DFT results

Q: What does transition-state theory on HSE06-D3(BJ)//r2SCAN+rVV10 give for the reaction H* + H* → H2(g) (recombinative desorption) at an adatom and the nearest rest atom (N-H and Ga-H) on H-covered 2×2 GaN(0001) with adsorbed N adatoms (surface supercell of 1.05 nm²) (remark: r2SCAN+rVV10 missed its lab check on barriers)?
A: The common logarithm of the reaction rate constant over the barrier (s⁻¹) at T = 700 °C is -2.5, the common logarithm of the reaction rate constant over the barrier (s⁻¹) at T = 900 °C is 0.2 and the common logarithm of the reaction rate constant over the barrier (s⁻¹) at T = 1100 °C is 2.2.

Q: What does transition-state theory on RPBE//r2SCAN+rVV10 give for the reaction PH* → P* + H* (decomposition of an adsorbed fragment; the group's H moves to a surface Si atom that is two bonds from its site) bridging the two atoms of one dimer (Si and Si) on otherwise clean pseudomorphic Si0.5Ge0.5(001)-2×1 on Si (−2.0% in-plane strain) (surface supercell of 2.36 nm²) (remark: r2SCAN+rVV10 missed its lab check on barriers; one random arrangement of the alloy; the path was followed in a higher electronic state)?
A: The common logarithm of the reaction rate constant over the barrier (s⁻¹) at T = 400 °C is 5.8, the common logarithm of the reaction rate constant over the barrier (s⁻¹) at T = 600 °C is 7.4, the common logarithm of the reaction rate constant over the barrier (s⁻¹) at T = 800 °C is 8.5 and the common logarithm of the reaction rate constant over the barrier (s⁻¹) at T = 1000 °C is 9.2.

Q: What does transition-state theory on HSE06-D3(BJ)//r2SCAN+rVV10 give for the reaction N-H* + TiCl4 → N-TiCl3* + HCl (first ligand exchange) on AlN(10-10) surface with every top-layer Al capped by one NH2 and every top-layer N capped by one H (surface supercell of 0.93 nm²) (remark: r2SCAN+rVV10 missed its lab check on barriers; other bonds change too; the products lie above the transition state)?
A: The base-10 logarithm of the rate constant (s⁻¹) at 100 °C, with the adsorbed state as the initial state is 6.1, the base-10 logarithm of the rate constant (s⁻¹) at 200 °C, with the adsorbed state as the initial state is 7.4, the base-10 logarithm of the rate constant (s⁻¹) at 300 °C, with the adsorbed state as the initial state is 8.3 and the base-10 logarithm of the rate constant (s⁻¹) at 400 °C, with the adsorbed state as the initial state is 8.9.

Q: What does transition-state theory on HSE06-D3(BJ)//r2SCAN+rVV10 give for the reaction O-H* + (O)2Zr(C5H5)(NMe2)* → (O)3Zr(C5H5)* + HNMe2 (later ligand exchange; following O-H* + ZrCp(NMe2)3 → O-Zr(C5H5)(NMe2)2* + HNMe2 and then O-H* + O-Zr(C5H5)(NMe2)2* → (O)2Zr(C5H5)(NMe2)* + HNMe2; the grafted Zr is bonded to two O of the surface) on amorphous SiO2 with 4.1 OH/nm² (surface supercell of 1.45 nm²) (remark: r2SCAN+rVV10 missed its lab check on barriers; may be largely strain; one patch of a glass that a learned potential made)?
A: The common logarithm of the reaction rate constant over the barrier (s⁻¹) at T = 100 °C is 10.6, the common logarithm of the reaction rate constant over the barrier (s⁻¹) at T = 200 °C is 11.0, the common logarithm of the reaction rate constant over the barrier (s⁻¹) at T = 300 °C is 11.3 and the common logarithm of the reaction rate constant over the barrier (s⁻¹) at T = 400 °C is 11.5.

Task: estimate the transition-state theory on r2SCAN+rVV10 result for the reaction PH2C(CH3)3(g) → PHC(CH3)3* + H* (dissociative adsorption) at the two atoms of one dimer (bare Si and bare Si) on otherwise H-covered Si(001)-2×1 (2.36 nm² cell) (remark: this method missed its lab check on barriers).
Answer: base-10 logarithm of the rate constant (s⁻¹) at 400 °C, with the adsorbed state as the initial state 9.1, base-10 logarithm of the rate constant (s⁻¹) at 600 °C, with the adsorbed state as the initial state 10.0, base-10 logarithm of the rate constant (s⁻¹) at 800 °C, with the adsorbed state as the initial state 10.6 and base-10 logarithm of the rate constant (s⁻¹) at 1000 °C, with the adsorbed state as the initial state 11.0

Q: What does transition-state theory on RPBE//r2SCAN+rVV10 give for the reaction Cl* + H* → HCl(g) (recombinative desorption) at neighbouring atoms of two dimers in one row (Si-Cl and Si-H) on otherwise clean Si(001) 2×1 surface with one Ga atom in the nearest equivalent outermost-layer site not bonded to the site (surface supercell of 2.36 nm²) (remark: r2SCAN+rVV10 missed its lab check on barriers; the products lie above the transition state; the saddle may be that of another motion)?
A: The common logarithm of the reaction rate constant over the barrier (s⁻¹) at T = 400 °C is -0.9, the common logarithm of the reaction rate constant over the barrier (s⁻¹) at T = 600 °C is 2.8, the common logarithm of the reaction rate constant over the barrier (s⁻¹) at T = 800 °C is 5.0 and the common logarithm of the reaction rate constant over the barrier (s⁻¹) at T = 1000 °C is 6.6.

Q: What does transition-state theory on r2SCAN+rVV10 give for the ligand transfer F* + SiHCl(CH3)2 → H* + SiFCl(CH3)2, which hands H to a top Al atom (originally bonded to 3 O and 3 F) on fluorinated α-Al2O3(0001) with 15.3×10¹⁴ F/cm² (cell area 1.37 nm²) (remark: this method missed its lab check on barriers)?
A: The base-10 logarithm of the forward rate constant in s⁻¹ at 150 °C, with the adsorbed state as the initial state is -23.0, the base-10 logarithm of the forward rate constant in s⁻¹ at 250 °C, with the adsorbed state as the initial state is -16.2 and the base-10 logarithm of the forward rate constant in s⁻¹ at 350 °C, with the adsorbed state as the initial state is -11.6.

Q: What does transition-state theory on HSE06-D3(BJ)//r2SCAN+rVV10 with a CCSD(T) cluster correction give for the reaction SiH2Cl* + H* → SiH2* + HCl(g) (elimination from an adsorbed fragment; the group's Cl leaves with the other site's H, and its Si atom bonds to that site) at two neighbouring top atoms (C-SiH2Cl and C-H) on otherwise H-capped (000-1) surface of the 4H polytype of SiC (simulation cell of area 0.98 nm²) (remark: not checked against measurements)?
A: The decadic logarithm of the unimolecular rate constant in s⁻¹ for barrier crossing at 1100 °C is 1.9, the decadic logarithm of the unimolecular rate constant in s⁻¹ for barrier crossing at 1350 °C is 3.6 and the decadic logarithm of the unimolecular rate constant in s⁻¹ for barrier crossing at 1600 °C is 4.9.

Task: estimate the transition-state theory on r2SCAN+rVV10 result for the reaction Cl* + H* → HCl(g) (recombinative desorption) with one atom from each of two neighbouring top atoms that aren't dimerised (GeH-Cl and GeH-H) on otherwise H-covered Ge(001)-2×1 under +1.5% in-plane strain (surface supercell of 2.64 nm²) (remark: this method missed its lab check on barriers; a lower path may exist).
Answer: common logarithm of the reaction rate constant over the barrier (s⁻¹) at T = 300 °C -3.2, common logarithm of the reaction rate constant over the barrier (s⁻¹) at T = 400 °C -0.8 and common logarithm of the reaction rate constant over the barrier (s⁻¹) at T = 500 °C 1.0

Q: What does transition-state theory on rev-vdW-DF2//r2SCAN+rVV10 give for the reaction H* + H* → H2(g) (recombinative desorption) at the two atoms of one dimer (Si-H and Si-H) on otherwise clean Si(001) 2×1 surface with one As atom in the nearest equivalent outermost-layer site not bonded to the site (surface supercell of 2.36 nm²) (remark: r2SCAN+rVV10 missed its lab check on barriers)?
A: The common logarithm of the reaction rate constant over the barrier (s⁻¹) at T = 400 °C is -4.1, the common logarithm of the reaction rate constant over the barrier (s⁻¹) at T = 600 °C is -0.1, the common logarithm of the reaction rate constant over the barrier (s⁻¹) at T = 800 °C is 2.5 and the common logarithm of the reaction rate constant over the barrier (s⁻¹) at T = 1000 °C is 4.2.

Task: estimate the transition-state theory on rev-vdW-DF2//r2SCAN+rVV10 result for the etch step *RuO3 + *O → RuO4(g) (the Ru is an adatom, and takes O from the terrace) on O-covered Ru(0001) (8.9 O atoms per nm² on the terrace) (cell area 1.01 nm²) (remark: not checked against measurements; a higher saddle may lie on the way; a lower path may exist; the products lie above the transition state).
Answer: log10(k [s⁻¹]) of the activated step at 25 °C -5.6, log10(k [s⁻¹]) of the activated step at 250 °C 2.3 and log10(k [s⁻¹]) of the activated step at 600 °C 6.5

Q: What does transition-state theory on r2SCAN+rVV10 give for the reaction O-H* + Ti(OiPr)4 → O-Ti(OiPr)3* + iPrOH (first ligand exchange) on hydroxylated monoclinic HfO2(-111) surface with terminal and bridging OH densities of 2.3 and 2.3 nm⁻², respectively (surface supercell of 1.31 nm²) (remark: this method missed its lab check on barriers)?
A: The base-10 logarithm of the rate constant (s⁻¹) at 100 °C, with the adsorbed state as the initial state is 4.3, the base-10 logarithm of the rate constant (s⁻¹) at 200 °C, with the adsorbed state as the initial state is 6.1, the base-10 logarithm of the rate constant (s⁻¹) at 300 °C, with the adsorbed state as the initial state is 7.3 and the base-10 logarithm of the rate constant (s⁻¹) at 400 °C, with the adsorbed state as the initial state is 8.1.

Q: What does transition-state theory on HSE06-D3(BJ)//r2SCAN+rVV10 give for the reaction O-ZnEt* → O-ZnH* + CH2=CH2 (β-hydride elimination; following O-H* + ZnEt2 → O-ZnEt* + C2H6; the grafted Zn is bonded to one O and one OH of the surface) on hydroxylated wz-ZnO(0001) with 5.6 bridging OH per nm² (surface supercell of 1.08 nm²) (remark: not checked against measurements; the polar slab has an unscreened field)?
A: The common logarithm of the reaction rate constant over the barrier (s⁻¹) at T = 100 °C is -10.9, the common logarithm of the reaction rate constant over the barrier (s⁻¹) at T = 200 °C is -6.0, the common logarithm of the reaction rate constant over the barrier (s⁻¹) at T = 300 °C is -2.8 and the common logarithm of the reaction rate constant over the barrier (s⁻¹) at T = 400 °C is -0.5.

Task: estimate the transition-state theory on r2SCAN+rVV10 result for the reaction N-ZrCl3* + NH3 → N-ZrCl2(NH2)* + HCl (co-reactant's ligand exchange; following N-H* + ZrCl4 → N-ZrCl3* + HCl; the grafted Zr is bonded to one N and three NH2 of the surface) on β-Si3N4(0001) with 6.0 NH2 and 6.0 NH per nm² (1.50 nm² cell) (remark: this method missed its lab check on barriers; the products lie above the transition state; the saddle may be that of another motion).
Answer: base-10 logarithm of the rate constant (s⁻¹) at 300 °C, with the adsorbed state as the initial state 1.5 and base-10 logarithm of the rate constant (s⁻¹) at 400 °C, with the adsorbed state as the initial state 3.2

Q: What does transition-state theory on rev-vdW-DF2//r2SCAN+rVV10 give for the reaction MoCl5 → MoCl4* + Cl* (dissociative adsorption) on clean copper (110) surface (surface supercell of 1.08 nm²) (remark: r2SCAN+rVV10 missed its lab check on barriers)?
A: The base-10 logarithm of the rate constant (s⁻¹) at 100 °C, with the adsorbed state as the initial state is 10.2, the base-10 logarithm of the rate constant (s⁻¹) at 200 °C, with the adsorbed state as the initial state is 10.8, the base-10 logarithm of the rate constant (s⁻¹) at 300 °C, with the adsorbed state as the initial state is 11.2 and the base-10 logarithm of the rate constant (s⁻¹) at 400 °C, with the adsorbed state as the initial state is 11.4.

Task: estimate the transition-state theory on ωB97M-V//r2SCAN+rVV10 result for the reaction Be (adatom) + Al (top layer) → Be (top layer) + Al (adatom) (an adatom's exchange into the top layer) on clean AlN (10-10) (surface supercell of 1.23 nm²) (remark: not checked against measurements).
Answer: common logarithm of the reaction rate constant over the barrier (s⁻¹) at T = 1100 °C 8.8, common logarithm of the reaction rate constant over the barrier (s⁻¹) at T = 1350 °C 9.5 and common logarithm of the reaction rate constant over the barrier (s⁻¹) at T = 1600 °C 10.0

Q: What does transition-state theory on r2SCAN+rVV10 give for the ligand transfer F* + AlCl2(CH3) → Cl* + AlFCl(CH3), which hands Cl to the added Al atom (originally bonded to 5 F) on α-AlF3 (01-12) surface with one additional AlF3 unit on it (cell area 1.92 nm²) (remark: this method missed its lab check on barriers; a higher saddle may lie on the way; a lower path may exist; the barrier may be largely the molecule's release from another site)?
A: The base-10 logarithm of the forward rate constant in s⁻¹ at 150 °C, with the adsorbed state as the initial state is -22.2, the base-10 logarithm of the forward rate constant in s⁻¹ at 250 °C, with the adsorbed state as the initial state is -15.3 and the base-10 logarithm of the forward rate constant in s⁻¹ at 350 °C, with the adsorbed state as the initial state is -10.7.

Q: What does transition-state theory on HSE06-D3(BJ)//r2SCAN+rVV10 give for the reaction P (second layer) + Ge (top layer) → P (top layer) + Ge (second layer) (direct exchange between the top two layers; the two bonded atoms swap places directly, with no adatom or vacancy to help) on clean Ge(001)-2×1 (2.56 nm² cell) (remark: not checked against measurements; its electronic state is in doubt)?
A: The log10 of the rate constant in s⁻¹ from an intermediate at 300 °C is -1.9, the log10 of the rate constant in s⁻¹ from an intermediate at 400 °C is 0.4 and the log10 of the rate constant in s⁻¹ from an intermediate at 500 °C is 2.1.

Task: estimate the transition-state theory on HSE06-D3(BJ)//r2SCAN+rVV10 result for the reaction AsH3(g) → AsH2* + H* (dissociative adsorption; AsH2 goes to the Si atom and H to the Sb atom) at the two atoms of one dimer (bare Si and bare Sb) on unpassivated, adsorbate-free Si(001) surface, 2×1 (surface supercell of 2.36 nm²) (remark: r2SCAN+rVV10 missed its lab check on barriers; a barrierless path may exist; a lower path may exist; its electronic state is in doubt; the adsorbed state is at another site).
Answer: base-10 logarithm of the rate constant (s⁻¹) at 400 °C, with the adsorbed state as the initial state 3.8, base-10 logarithm of the rate constant (s⁻¹) at 600 °C, with the adsorbed state as the initial state 6.0, base-10 logarithm of the rate constant (s⁻¹) at 800 °C, with the adsorbed state as the initial state 7.4 and base-10 logarithm of the rate constant (s⁻¹) at 1000 °C, with the adsorbed state as the initial state 8.3

Task: estimate the transition-state theory on RPBE//r2SCAN+rVV10 result for the reaction O-H* + AlCl3 → O-AlCl2* + HCl (first ligand exchange) on hydroxylated hexagonal La2O3(0001) at a coverage of 10.0 OH per nm² (surface supercell of 1.20 nm²) (remark: r2SCAN+rVV10 missed its lab check on barriers; the products lie above the transition state; the saddle may be that of another motion).
Answer: log10 of the rate constant in s⁻¹ from an intermediate at 100 °C -1.1, log10 of the rate constant in s⁻¹ from an intermediate at 200 °C 2.1, log10 of the rate constant in s⁻¹ from an intermediate at 300 °C 4.1 and log10 of the rate constant in s⁻¹ from an intermediate at 400 °C 5.6